{"compound": "intermetallic YZn₂Al₂", "space_group": "Fmmm", "method": "PBEsol", "lattice constant a [Å]": 5.716, "lattice constant b [Å]": 5.722, "lattice constant c [Å]": 10.90, "density [g/cm³]": 5.096, "mean distance to the nearest neighbour [Å]": 2.579, "mean distance from Y to its 16 nearest neighbours [Å]": 3.243}